First-principles data

| Compound | Space group | Case | Theory | Remark | Result |
|---|---|---|---|---|---|
| free-standing (110) slab of zinc blende (F-43m) ZnO, 10 cation layers thick | - | indexing cell 4.5 × 4.5 × 4.5 Å, surface cell 2×2, H2O coverage per face: 3 per 58 Å² | r2SCAN+rVV10 | not checked against measurements | effective coordination number (ECoN) of cation layer 1, counted from the surface (average of the two surfaces) 4.3; effective coordination number (ECoN) of cation layer 2, counted from the surface (average of the two surfaces) 4.0; effective coordination number (ECoN) of cation layer 3, counted from the surface (average of the two surfaces) 4.0; effective coordination number (ECoN) of cation layer 4, counted from the surface (average of the two surfaces) 4.0; effective coordination number (ECoN) of cation layer 5, counted from the surface (average of the two surfaces) 4.0 |
| gaseous LaEt2(OH) | - | name: diethyl(hydroxo)lanthanum | binary-encounter-Bethe (BEB) theory on G0W0 levels//ωB97X-D3(BJ) | not checked against measurements | maximum total EI cross section 21.8 Å²; electron ionization (EI) cross-section peak energy 70 eV |
| non-crystalline Ga-Zn oxide of metal composition Ga:Zn = 1:1 | - | Zn atom (bonded to 4 O; 3.02 Å from the defect) at interstitial H (charge +1; as a hydroxyl; nearest metals Zn at 2.4 Å, Zn at 2.5 Å, Zn at 2.5 Å, Ga at 3.0 Å and Zn at 3.0 Å) | r2SCAN | not checked against measurements; a learned potential made the glass; without the cell's charged background, about 0.2 eV higher per unit of positive charge; with the core hole its sign may differ | initial-state Zn 1s core-level shift (CLS) from the mean Zn binding energy in the defect-free film -0.78 eV; initial-state chemical shift of the Zn 1s XPS binding energy from the same atom's defect-free value 0.02 eV |
| non-crystalline In-Ga oxide of metal composition In:Ga = 1:2 | - | In atom (bonded to 6 O; 3.86 Å from the defect) at an O vacancy (charge +2; the missing O was bonded to 1 In and 2 Ga; nearest metals In at 2.1 Å, Ga at 2.2 Å, Ga at 2.4 Å, Ga at 3.0 Å and Ga at 3.7 Å) | LAK on r2SCAN geometries | such values missed their lab check, which had only other elements; a learned potential made the glass; includes a lasting rearrangement of the glass | ¹¹⁵In C_Q -153 MHz |
| non-crystalline In–Ga–Zn oxide with [In]:[Ga]:[Zn] = 1:2:1 | - | Zn atom (neighbours O at 1.88, 1.90, 1.94 and 2.20 Å; nearest metal Ga at 2.83 Å; 3.06 Å from the defect) at interstitial H (charge +1; as a hydroxyl; nearest metals Ga at 2.4 Å, Ga at 2.8 Å, Ga at 2.8 Å, Zn at 2.8 Å and Ga at 2.9 Å) | r2SCAN | such values missed their lab check; a learned potential made the glass; includes a lasting rearrangement of the glass | ⁶⁷Zn NQCC (C_Q) 37.6 MHz; asymmetry η_Q of the quadrupole coupling tensor 0.62 |
| HCO* → CO* + H* on the Al-terminated Ni2Al3(10-11) surface | - | - | optB88-vdW//rev-vdW-DF2 | the same calculation in rev-vdW-DF2 missed its lab check; a much lower path may exist | activation barrier relative to the adsorbed reactant 1.77 eV |
| H-covered Ge(001)-2×1 | - | reaction Cl(g) + H* → HCl(g) (abstraction by a radical) at a surface Ge atom, 2.56 nm² cell | r2SCAN+rVV10 | the path is probably at a poor site | zero-point energy correction to the reaction energy from the separated reactants to the separated products -0.02 eV |
| tantalum(III) nitride | P-62m | cleavage along the (11-20) plane, ε structure, separation between atomic layers 1.58 Å apart, one surface exposing N, the opposite surface exposing Ta | r2SCAN | - | broken-bond density 19.1 per nm²; longitudinal elastic constant normal to the plane 564 GPa |
| quartz-type germanium(IV) oxide | - | Se dopant on an O site (Se_{O}) | G0W0@r2SCAN + r2SCAN relaxation energies | the host's gap may be too narrow; not converged with the cell's size; not checked against measurements | (+1/0) CTL above the VBM 2.74 eV |
| monoclinic hafnium(IV) oxide | - | H-Ta pair (H_{i}–Ta_{Hf}), charge +1, spin 1/2, about C1 symmetry, nucleus: Ta with 7 O at 2.06 to 2.19 Å and 1 H at 2.35 Å, part of the defect and with the most spin | r2SCAN on HSE06 geometries | transition-metal guests' couplings missed their lab check; this charge is never the stable one; the orbital term is left out, and may be large; the isotropic part lacks core polarization; in a test radical the isotropic part was over 25% off the all-electron value | ¹⁸¹Ta anisotropic hyperfine parameter b (A∥ = a + 2b) -56.6 MHz |
| hydroxylated α-cristobalite SiO2(101) (single silanols, 4.9 OH/nm²) | - | reaction O-TaCl2(OH)2* + H2O → O-TaCl(OH)3* + HCl (co-reactant's ligand exchange; following O-H* + TaCl5 → O-TaCl4* + HCl and then O-TaCl4* + H2O → O-TaCl3(OH)* + HCl and then O-TaCl3(OH)* + H2O → O-TaCl2(OH)2* + HCl; the grafted Ta is bonded to one O and one OH of the surface), in-plane supercell area of 1.63 nm² | r2SCAN+rVV10 | the saddle may be that of another motion | zero-point vibrational energy (ZPVE) correction to the barrier from the adsorbed state -0.14 eV; zero-point correction to E_TS − E(separated reactants) -0.02 eV |
| bare CoSi2(111), ending in a Si-Co-Si trilayer | - | surface Co atom (bonded to 5 Si, and to O of the adsorbate; 0.5 Å below the adsorbate-free surface's top heavy atom) beside reacted RuO4 (split into O3Ru (on Co and Si) and O (on Co and Si)), coverage 0.91 per nm² | r2SCAN ΔSCF on r2SCAN+rVV10 geometries | its lab check passed, but had no case like this; its calibration, in a metal, may not carry over; other products may be lower | Co 2p3/2 BE (vs. E_F, one-point calibration to experiment) 778.18 eV |
| a-InGaZnO4 (cooling rate 3 K/ps) | - | O atom (neighbours Ga at 1.84 Å (which has 4 O), Zn at 1.95 Å (4 O), In at 2.12 Å (5 O)), quenched, defect-free, sample ID 7, 1 eV broadening applied, energy calibrant: measured ZnO peak | r2SCAN with a full core hole | such values missed their lab check; a learned potential made the glass | oxygen K-edge photoabsorption onset (defined by σ reaching 0.25 Mb) 531.81 eV; centre of gravity of the oxygen K-edge X-ray absorption spectrum over 528–548 eV 538.61 eV; O K-edge NEXAFS peak position (1st of 3) 535.8 eV; energy position of oxygen K-edge XANES peak 2 of 3 538.0 eV; O K-edge XANES peak position (peak 3 of 3) 542.9 eV |
| GaN(10-10) with one NH2 on each surface Ga atom and one H on each surface N atom | - | O atom (bonded to N and Ga of the surface; accepting an H bond from N) of reacted atomic O (turned into H2NO (with NH2 from the slab, on Ga)), at a coverage of 1.01/nm² | HSE06 ΔSCF on r2SCAN+rVV10 geometries | not checked against measurements; other products may be lower | O 1s BE shift from O with 2 bonded H neighbors in H2O vapor -4.16 eV |
| non-crystalline In-Ga oxide of metal composition In:Ga = 3:1 | - | O atom (bonded to 3 In and 1 Ga; 3.61 Å from the defect) at an O vacancy (charge +2; the missing O was bonded to 2 In and 2 Ga; nearest metals Ga at 2.3 Å, In at 2.3 Å, Ga at 2.4 Å, In at 2.6 Å and Ga at 3.4 Å) | HSE06 on r2SCAN geometries | such values missed their lab check; a learned potential made the glass; includes a lasting rearrangement of the glass | ¹⁷O quadrupolar coupling constant C_Q -2.82 MHz |
| aqueous cleavage of the Sn-O bond of Sn(CH3)(OH)2-OSn(OH)2CH3 (a cluster model of a tin-oxo resist) by acetic acid | - | 3 additional explicit waters, etchant concentration 1 mol/L, via initial coordination of the entering group to the metal | r2SCAN-D4/SMD//B3LYP-D4 | this method missed its lab check; includes the metal's uptake of water; the metal may hold too few waters; forms with a further bridge, which can be much lower, were left out | Gibbs free energy of the reactant complex relative to the separated reactants at 25 °C -38.8 kJ/mol; Gibbs free energy of the intermediate (bond intact, new non-water ligand on the metal) relative to the separated reactants at 25 °C -50.8 kJ/mol |